compound & symmetry & case & method & remark & result & observed \\
\hline
Heusler Ni$_2$HfAl & Fm-3m & - & GGA-PBEsol & - & density 9.82 g/cc; energy relative to the most stable decomposition products 14 meV/atom; density of states at the Fermi level 0.70 per eV per atom & - \\
tetragonal Cu$_2$InGaTe$_4$ & I-4 & element: In & r²SCAN, with a core hole & - & site-averaged indium 3d5/2 XPS binding energy calculated with a core hole 444.71 eV; maximum In 3d5/2 BE difference between sites 0.00 eV & - \\
monoclinic Hf$_8$C$_2$O(001) slab & C2/m & - & r²SCAN & - & surface energy per unit area 1.81 J/m2 & - \\
triclinic La$_{13}$Ga$_2$(012) slab & P-1 & - & r²SCAN & perhaps lowered by a distortion & surface energy per unit area 0.75 J/m2 & - \\
CsCl-type RhIn(210) slab & - & - & r²SCAN & - & surface energy per unit area 1.44 J/m2 & - \\
trigonal InRu$_2$O$_6$ & P-3m1 & - & r²SCAN & - & net magnetization 0.00 μB per atom & - \\
orthorhombic NbPd$_6$Au$_5$ & Cmmm & - & r²SCAN & - & ΔE$_f$ -0.24 eV per atom & - \\
Sr2Sb & I4/mmm & - & r²SCAN+rVV10 & - & elastic shear modulus 23 GPa; Young's modulus (Y) 55 GPa & - \\
cubic SrF2 & Fm-3m & no spin & r²SCAN & - & ΔE$_f$ -4.24 eV per atom & SrF2 (Fm-3m): formation enthalpy = -1216.3 kJ/mol (298 K) \\
monoclinic Na$_5$SbO$_5$ & C2/m & - & r²SCAN & - & ΔE$_f$ -1.71 eV per atom & - \\
laurite (ruthenium disulfide) & - & - & HSE & - & HSE06 hole complexity factor 7.8; smallest eigenvalue of the HSE06 hole effective mass tensor 2.34 mₑ; m$_h$* in the heaviest direction (HSE06) 2.34 mₑ; smallest HSE06-calculated vertical energy distance from the hole band to the next band near the VB edge 0.00 eV; assured hole Fermi surface complexity factor (HSE06) 4.6; assured valence-band density of states effective mass at the HSE06 level 6.38 mₑ & - \\
triclinic MnSc$_7$W$_{12}$O$_{48}$ & P1 & - & r²SCAN & - & cell volume per atom 18.1 Å3/atom & - \\
Hg8Cd23OsTe32 & P222 & - & r²SCAN+rVV10 & - & ΔE$_f$ -0.36 eV per atom & - \\
hexagonal Pr$_2$Zn$_2$I & P-6m2 & U: 5, valence: 3 & r²SCAN+U, with Pr³⁺ and U = 5 eV & - & electronic band gap from Hubbard-corrected r2SCAN with 4f states included 0.00 eV & - \\
rhombohedral PdSnF$_6$ & R-3 & - & r²SCAN & - & density 4.98 g/cc; energy relative to the most stable decomposition products -58 meV/atom; atomization energy per atom 3.78 eV per atom & - \\
Tl4ThTe4 & C2/m & - & r²SCAN & - & cell volume per atom 38.4 Å3/atom & - \\
rhombohedral MnZr(BO$_3$)$_2$ & R-3 & - & r²SCAN+U, with HSE06's ε∞ & - & static dielectric constant 13.2 & - \\
PtAg5 & C2/m & - & r²SCAN & - & ΔE$_f$ -0.02 eV per atom & - \\
Hf2CuP & P21/m & - & r²SCAN & - & density 11.42 g/cc; energy relative to the most stable decomposition products -9 meV/atom; atomization energy per atom 5.87 eV per atom; density of states at the Fermi level 0.51 per eV per atom & - \\
Cu16MgCd7Si8S32 & Cm & (100) surface & r²SCAN & - & surface energy per unit area 0.25 J/m2 & - \\
orthorhombic MgSn$_2$O$_5$ & Cmcm & - & G0W0 with spin-orbit coupling & - & calculated band-gap energy 4.40 eV & - \\
monoclinic Ba$_3$Au$_3$Zn & C2/m & - & r²SCAN & - & elastic shear modulus 12 GPa; Young's modulus (Y) 33 GPa & - \\
cubic Nd$_7$Se$_8$ & Fm-3m & - & r²SCAN+rVV10 & - & ΔE$_f$ -2.17 eV per atom & - \\
Be32Se31I & P-43m & - & r²SCAN & - & density 4.27 g/cc; energy relative to the most stable decomposition products 42 meV/atom; atomization energy per atom 4.03 eV per atom; density of states at the Fermi level 0.07 per eV per atom & - \\